DFT results

crystal	case	method	remark	Bader charge on C in the core-hole state, including the charge of the hole [e]	Bader electrons gained by the adsorbate upon core-hole creation (overestimates the charge transfer)
Al(111) (clean surface)	C atom (in C12H10Co2O6; bonded to 3 H and C; one of 3 alike) of reacted dicobalt hexacarbonyl tert-butylacetylene (rearranged), surface concentration Γ = 0.91 nm⁻²	r²SCAN on r²SCAN+rVV10 geometries	other products may be lower; the hole is probably overscreened in this small cell; a charge-transfer final state, so the main line may lie higher	-1.08	0.67